clean Si(111)-2×2 with adatoms, band of the Si-Si stretch of SiH2 bonded to two Si (mixed with the Si-Si stretch of SiH3 bonded to Si; motion of the slab's own bonds; one mode per cell) at the reacting site after the step Si2H6(g) → Si2H5* + H* (at an adatom and the nearest rest atom (bare Si and bare Si)), 1.5 nm² supercell | r2SCAN+rVV10 (remark: the product may have lower forms) | harmonic vibrational frequency: 468 cm⁻¹